* monoclinic InBiS$_{2}$ (C2/m): HSE06 + spin-orbit coupling undoped conductivity over relaxation time (best conducting, 300 K) 59 ×10¹⁸ per Ω m s, undoped conductivity over relaxation time (best conducting, 600 K) 60 ×10¹⁸ per Ω m s, undoped conductivity over relaxation time (best conducting, 900 K) 65 ×10¹⁸ per Ω m s, undoped conductivity over relaxation time (second, 300 K) 23 ×10¹⁸ per Ω m s, undoped conductivity over relaxation time (second, 600 K) 24 ×10¹⁸ per Ω m s, undoped conductivity over relaxation time (second, 900 K) 25 ×10¹⁸ per Ω m s
* AsOF (Cc): r2SCAN+rVV10 and r2SCAN (remark: signs depend on the cell's orientation) piezoelectric stress coefficient (e31) -0.01 C/m², piezoelectric stress coefficient (e32) -0.04 C/m², piezoelectric stress coefficient (e33) 0.59 C/m², piezoelectric stress coefficient (e35) -0.22 C/m²
* InAlSe2 (C2/c): r2SCAN and r2SCAN+rVV10 (remark: has imaginary modes) electronic permittivity 9.22, refractive index 3.04, birefringence 0.660, reflectance below the gap 0.254, electronic polarisability 18.3 Å³ per formula unit, highest polar longitudinal frequency 386 cm-1
* rhombohedral ordered CdTe$_{0.75}$Se$_{0.25}$ (R3m): r2SCAN+rVV10 and r2SCAN strongest Raman line 161 cm-1, strongest Raman line percent of area 32, strongest Raman line efficiency 430 ×10⁻⁹ per cm per sr, total Raman efficiency 1300 ×10⁻⁹ per cm per sr, mean electronic permittivity 7.38
* matlockite-type GdOCl, calculated at 300 K: DFT-r2SCAN frequency below which heat is carried (50%) 82 cm-1, frequency below which heat is carried (90%) 405 cm-1
* CsTeF5 (Pnma): DFT-r2SCAN rms displacement at 298 K (Cs, a) 0.198 Å, rms displacement at 298 K (Cs, b) 0.186 Å, rms displacement at 298 K (Cs, c) 0.178 Å, rms displacement at 298 K (Te, a) 0.171 Å, rms displacement at 298 K (Te, b) 0.152 Å, rms displacement at 298 K (Te, c) 0.157 Å
* TlCd(NO2)3 (R3): DFT-r2SCAN (remark: without LO-TO splitting) highest zone-center phonon frequency 1370 cm⁻¹
* shandite-type Sn$_{2}$Ni$_{3}$S$_{2}$ (R$\bar{3}$m): DFT-r2SCAN plasma energy 3.3 eV, root mean square Fermi speed 0.41 ×10⁶ m/s, states of both spins at Fermi level 0.41 per eV per atom, electron phonon coupling lambda 0.38, transport electron phonon coupling 0.36, phonon energy below which half of the transport coupling lies 14 meV
* hexagonal Li$_{8}$GeO$_{6}$ (P6$_{3}$cm), calculated at 600 K: DFT-r2SCAN frequency below which heat is carried (50%) 80 cm-1, frequency below which heat is carried (90%) 147 cm-1
* rhombohedral Al$_{2}$Li$_{3}$ (R$\bar{3}$m): DFT-r2SCAN phonon energy below which half of the resistivity at 77 K lies 18 meV
* cubic Ni$_{7}$Mn (Fm$\bar{3}$m): DFT-PBEsol current weighted mean free path at 300 K 39 nm, currents spin polarisation towards the majority 73 %
* tetragonal Sr$_{5}$OS$_{4}$ (I4): r2SCAN+rVV10 and r2SCAN largest shear thickness coupling k2 0.9 %, largest clamped film e31f 0.15 C/m², largest harvesting figure 0.21 GPa